Simulation summary

- BeZn3SSe3 in P3m1: DFT-r2SCAN static dielectric constant ε0 8.7